First-principles data

[Zn(H2O)6]²⁺ + NH3 ⇌ [Zn(NH3)(H2O)5]²⁺ + H2O in water | DLPNO-CCSD(T)/CBS//B3LYP-D4 plus ωB97M-V/SMD solvation with no outer waters (remark: the same calculation in ωB97M-V/SMD missed its lab check; the method's mean absolute error on like measurements is 9.5 log units) | lg K for complex formation at 25 °C: 5.4
the gas-phase reaction MoOF4 + Si(NH2)4 → Mo(NHSi(NH2)3)(OH)F4, second reactant: a molecular model of an amino group; surface modeled: silicon nitride | ωB97X-D3(BJ) (remark: another of the model's groups binds in the highest saddle, which may lie too low) | singlet TS entropy relative to isolated reactants (T = 298 K, p = 1 bar): -194.3 J/(mol K) | ΔZPVE from the separated reactants to the singlet TS: 2.2 kJ/mol
low-cristobalite SiO2(101) (single-silanol coverage: 4.9 nm⁻²), band of the umbrella of CH3 bonded to N (4 modes per cell) at the reacting site after the step O-H* + SiMe2(NMe2)2 → O-SiMe(NMe2)2* + CH4, computational cell 1.6 nm² in area | r2SCAN+rVV10 (remark: such values missed their lab check in r2SCAN+rVV10; the product may have lower forms) | ω_harm (intensity-weighted mean): 1454 1/cm | harmonic frequency with H replaced by D: 1087 1/cm
amorphous In-Ga-Zn oxide (In:Ga:Zn = 1:4:1), Ga atom (with a share of the trapped electrons; neighbours O at 1.92, 1.94 and 1.96 Å; nearest metal In at 2.74 Å; 1.7 Å from the defect) at an O vacancy holding one H (charge -1; as H on metal; the missing O was bonded to 1 In and 2 Ga; nearest metals Ga at 1.7 Å, In at 1.8 Å, Ga at 2.3 Å, Ga at 3.2 Å and Ga at 3.3 Å) | HSE06 on r2SCAN geometries (remark: such values missed their lab check; a learned potential made the glass; metals trap two of the electrons, and in HSE06 such forms are almost never as stable as charge +1) | gallium-71 quadrupolar coupling C_Q: 24.4 MHz | asymmetry parameter of the nuclear quadrupole interaction: 0.59
conversion of adsorbed TiBr4 and adsorbed SiCl3 into adsorbed TiBr3 and adsorbed SiBrCl3 on Si-terminated C54-TiSi2(111) | rev-vdW-DF2 (remark: close to its periodic image, so may depend on the cell's size; further bonds break past the saddle) | titanium-bromine distance in the activated complex (bond being broken): 2.60 angstrom | Br-Si separation at the saddle point for the nascent bond: 3.10 angstrom | rigid-slab imaginary frequency at the first-order saddle point, given as a positive number: 97 1/cm | transition-state net Bader charge of the adsorbate: -1.14 e | ZPE correction to the forward barrier: -0.01 eV
gas-phase reaction Zr(nPr)(NMe2)3 → ZrH(NMe2)3 + propene | ωB97M-V//PBE0-D3(BJ) (remark: not checked against measurements) | reaction enthalpy ΔH_r at T = 298 K: 104.4 kJ/mol | reaction Gibbs free energy at 298 K and 1 bar: 54 kJ/mol | reaction Gibbs free energy at 500 K and 1 bar: 18 kJ/mol | reaction Gibbs free energy at 700 K and 1 bar: -18 kJ/mol
pristine (0001) facet of α-phase Al2O3, C atom (bonded to 3 H and N; one of 4 alike) of intact adsorbed W(NtBu)2(NMe2)2, areal coverage of 0.73 per square nanometer | r2SCAN on r2SCAN+rVV10 geometries | atoms-in-molecules (AIM) charge on C in the ground state: 0.27 e | Bader charge on core-ionised C, counting the hole's positive charge: -0.81 e | Bader electron gain ΔN of the adsorbate in response to core ionization (overestimates the transferred charge): 0.13 | initial-state C 1s CLS range over like atoms (max − min): 0.41 eV
HfO2 (Pca21), vacancy of O next to a vacancy of O, charge -1, spin 1/2, on the O site with 4 Hf at a mean 2.18 Å and the O site with 4 Hf at a mean 2.18 Å, about C1 symmetry, nucleus: O with 3 Hf at 2.02 to 2.16 Å, 3.59 Å from the atom with the most spin | r2SCAN on HSE06 geometries (remark: this charge is never the stable one; the electron may be partly the host's own) | nuclear quadrupole coupling constant of ¹⁷O: 1.76 MHz | ∫(ρ↑ − ρ↓) dV over the atom's Voronoi cell: 0.042 electrons
amorphous InGaZnO4 (cooled at 270 K/ps), Ga atom (bonded to 4 O at 1.83 to 1.86 Å), defect-free, quenched sample 1 | LAK on r2SCAN geometries (remark: such values missed their lab check; a learned potential made the glass) | gallium-71 quadrupolar coupling C_Q: 15.8 MHz
gaseous EtSH, name: ethanethiol | ωB97M-V without VV10//ωB97X-D3(BJ) (remark: not checked against measurements) | mean static electronic polarizability volume α′: 7.36 Å^3
gaseous Zr(NHMe)(OMe)3⁺, doublet, cation of: trimethoxo(methylamido)zirconium | ωB97X-D3(BJ) | zero-point energy correction: 4.845 eV
gas-phase dissociative electron attachment e⁻ + ZnEt(CF3) → Zn(CF3) + C2H5⁻ | PBE0-D3(BJ)//ωB97X-D3(BJ) (remark: not checked against measurements) | thermodynamic energy threshold E_thr at 0 K: 3.14 eV
aqueous [ScF5(H2O)]²⁻, octahedral, singlet | B3LYP-D4/C-PCM with 12 explicit outer waters | average scandium–fluorine bond length: 2.026 angstrom | mean Sc–O(H2O) bond length: 2.189 angstrom | count of donated hydrogen bonds to outer-sphere water: 2 | no. of H-bonds accepted from outer H₂O: 9
acid-hydrolytic rupture of the Si–N linkage of SiF3-NHSiH3 (a molecular model of silicon nitride) by H3O⁺ in aqueous media, 1 M etchant, 3 more waters treated explicitly, associative channel | ωB97M-V/C-PCM//B3LYP-D4 (remark: this method missed its lab check; no saddle was found, so a constrained structure stands in for it; probably too high, as the hydronium must stay beside the bond) | free energy at 25 °C of the third activated complex (cleavage of the Si-N bond) with the separated reactants taken as zero: 44.3 kJ/mol
reaction CH3N(CH2)CHC(CH2)O* → CH3NCHC(CH2)O* + CH2* on Ni-terminated δ-Ni2Si(100) (axes b < a < c) | harmonic transition-state theory on r2SCAN+rVV10//rev-vdW-DF2 (remark: the same calculation in rev-vdW-DF2 missed its lab check on barriers) | decadic logarithm of the forward rate coefficient in s⁻¹ at 200 °C: 2.0 | decadic logarithm of the forward rate coefficient in s⁻¹ at 300 °C: 4.0 | decadic logarithm of the forward rate coefficient in s⁻¹ at 400 °C: 5.4 | log10 of the reverse rate constant in s⁻¹ at 300 °C, per site at unit coverages: 0.8
In2O3 (amorphous), O atom (bonded to 4 In; 3.88 Å from the defect) at interstitial H (charge +1; as a hydroxyl; nearest metals In at 2.5 Å, In at 2.6 Å, In at 2.7 Å, In at 2.7 Å and In at 2.7 Å) | DFT-r2SCAN (remark: not checked against measurements; a learned potential made the glass; without the cell's charged background, about 0.2 eV higher per unit of positive charge; with the core hole its sign may differ) | initial-state O 1s binding energy relative to the average for oxygen in the defect-free film: 0.26 eV | initial-state O 1s core-level binding energy shift relative to the same atom in the defect-free structure: 0.16 eV
gas-phase reaction TaCl3(NMe2)2 → TaCl2(NMe2)2 + Cl | a collision-limit estimate on ωB97M(2)//PBE0-D3(BJ) (remark: not checked against measurements) | log10 of the upper limit to the high-pressure-limit rate constant (s⁻¹) at 200 °C: -24.9 | log10 of the upper limit to the high-pressure-limit rate constant (s⁻¹) at 300 °C: -17.6 | log10 of the upper limit to the high-pressure-limit rate constant (s⁻¹) at 400 °C: -12.6
electron-induced loss of a singly charged fluorine cation from gas-phase IrFCl leaving neutral IrCl and 2 free electrons | B2GP-PLYP-D3(BJ)//ωB97X-D3(BJ) (remark: not checked against measurements) | thermodynamic energy threshold E_thr at 0 K: 21.96 eV
gaseous Cu(C11H19O2)(C8H18Si2) (C11H19O2 has SMILES CC(C)CC(=O)C=C([O-])C(C)(C)C, C8H18Si2 has SMILES C[Si](C)(C)C#C[Si](C)(C)C), from the crystal with space group P21/c, 4 formula units per primitive cell | rev-vdW-DF2 | total dipole moment μ_tot: 0.25 D | lowest harmonic vibrational wavenumber: 10 1/cm | d_avg(Cu–O): 1.927 angstrom | d_avg(Cu–C): 1.958 angstrom
NiAl(110) with 1.1 Cl per nm² on its terrace, etch step *Ni + *Cl → NiCl(g) (the Ni is an adatom, and takes Cl from the terrace), periodic surface cell, 0.92 nm² in area | rev-vdW-DF2//r2SCAN+rVV10 (remark: not checked against measurements; the open-shell product is less sure) | energy change on desorption of the gaseous product: 3.64 eV
4H-SiC (P6_3mc), gold-for-carbon substitution (Au_C), lattice site of multiplicity 2 and Wyckoff letter b, bonded to 4 Si, bond lengths averaging 1.88 Å | G₀W₀@r2SCAN + r2SCAN relaxation energies (remark: spin-orbit coupling matters here, and is left out; less sure for a partly filled d or f shell; the host's gap may be too narrow; not converged with the cell's size; not checked against measurements) | charge-state transition level (2+/+) referenced to the VBM: 1.71 eV | charge-state transition level (+/0) referenced to the VBM: 2.37 eV
splitting of CH2CCH* into CH2C* + CH* on the mixed aluminum/scandium-terminated Al3Sc(111) surface | rev-vdW-DF2 (remark: not checked against measurements) | ΔE_rxn (species adsorbed separately): 0.32 eV
Cl at the Σ11 (113) symmetric tilt grain boundary about [1-10] in bcc Mo, most favorable interstitial site, 1 solute per 0.99 nm² of boundary | DFT-r2SCAN (remark: this method missed its lab check) | solute binding energy relative to a substitutional site in bulk Mo, negative if bound: -2.59 eV
Si(100)-(2×1):F with F–Si–Si–F dimers, B atom (in BCl2; bonded to 2 Cl, and to F of the surface) of reacted BCl3 (split into BCl2F (with F from the slab, with no bond to the surface) and Cl (on Si)), areal coverage of 0.85 per square nanometer | r2SCAN+rVV10 (remark: other products may be lower) | internuclear distance of the boron-chlorine bond: 1.74 angstrom | d(B–F_surf): 1.32 angstrom | z − z(top heavy atom of the adsorbate-free surface): 1.7 angstrom
Ta(NH3)F4* → Ta(NH3)F3* + F* on the N-terminated ε-TaN(10-11) surface | rev-vdW-DF2 (remark: this method puts whole depositions too far uphill) | ΔE_rxn (species adsorbed separately): -0.53 eV
the reaction Ni(CH2CHCH2)(Cp)* + H* → Ni(CH2CHCH2)* + CpH* on Si-terminated NiSi2(111) | harmonic transition-state theory on r2SCAN+rVV10//rev-vdW-DF2 (remark: the same calculation in rev-vdW-DF2 missed its lab check on barriers; the path may rise further; only an estimate, as no saddle converged) | log10 of the forward rate constant in s⁻¹ at 200 °C, per site at unit coverages: 2.0 | log10 of the forward rate constant in s⁻¹ at 300 °C, per site at unit coverages: 4.0 | log10 of the forward rate constant in s⁻¹ at 400 °C, per site at unit coverages: 5.5 | log10 of the reverse rate constant in s⁻¹ at 300 °C, per site at unit coverages: -8.1
amorphous-phase AlOF, reaction Al* + F* + Hacac(g) → Al(acac)* + HF(g) at a top Al atom (originally bonded to 4 F and 2 O), reconstructed surface, 1.39 nm² cell | r2SCAN+rVV10 (remark: not checked against measurements; one site of one small amorphous model) | ΔE of ligand uptake: -1.00 eV
SiCl2I2 adsorbed on the Si-terminated (112) surface of tetragonal WSi2 | detailed balance with unit sticking on r2SCAN+rVV10//rev-vdW-DF2 (remark: the same calculation in rev-vdW-DF2 missed its lab check on binding energies; an adsorbate has partly split) | log10 k_des (s⁻¹) at 200 °C: -0.3 | log10 k_des (s⁻¹) at 300 °C: 2.5 | log10 k_des (s⁻¹) at 400 °C: 4.5
an O vacancy near the interface of amorphous HfO2 on amorphous InGaZn4O7, 4.3 Å into the amorphous HfO2 from interface 1, at a site bonded to 3 Hf | DFT-r2SCAN (remark: one site in one model; shallow levels aren't counted; a lower structure may be missing) | most stable charge state over the full E_F range of the a-InGaZn4O7 bandgap: 2 e
complexation equilibrium [Ga(NO3)(H2O)5]²⁺ + NO3⁻ ⇌ [Ga(NO3)2(H2O)4]⁺ + H2O in water, ligand, in any protonation state: nitrate | PBE0-D3(BJ)/SMD//B3LYP-D4 with no outer waters (remark: the same calculation in ωB97M-V/SMD missed its lab check; the method's mean absolute error on like measurements is 8.8 log units) | lg K for complex formation at 25 °C: 1.8
one N atom replacing one O atom in amorphous Ga-Zn oxide (Ga:Zn atomic ratio 1:1), at an O position whose bonds measured 1.92 and 1.96 Å to Ga and 2.00 and 2.21 Å to Zn before the defect was created | DD-PBE0 (remark: a learned potential made the glass; not checked against measurements, and a related check on crystals missed; a single hole may be bound too weakly; one site in one model) | charge-state transition level (+/0) under the CBM: 2.52 eV | charge-state transition level (0/-) under the CBM: 2.26 eV | charge-state transition level (+/0) referenced to the VBM: 1.67 eV | charge-state transition level (0/-) referenced to the VBM: 1.93 eV
beta-Si3N4 (P6_3/m), native silicon interstitial (Si_i), charge state +1, total spin 1/2, approximate point group S6 | PBEsol on HSE06 geometries | spin population summed over all N atoms: 0.30 electrons | spin population summed over all Si atoms: 0.70 electrons